First-principles data

MACE-MPA-0 (machine-learned potential) gives In3PAsSb in #6 a volume of 31 Å³ per atom.

Stillinger-Weber (force field) predicts that Hg5SeTe4 in #160 has a shear modulus (Hill average) of 15.06 GPa, a Young's modulus (Hill average) of 40.55 GPa, an elastic constant C11 of 66.15 GPa, an elastic constant C12 of 34.22 GPa, an elastic constant C13 of 31.62 GPa and an elastic constant C33 of 68.29 GPa.

PBEsol predicts that In3Al2P3As2 in #8 (biaxially strained by +1.5% in the (001) plane) has a volume of 25 Å³ per atom.

LDA gives tetragonal ZnV2O4 (uniaxial strain ∥ [110]: +2.4%, transverse dimensions constant) a net magnetic moment of 0.0 μB per atom.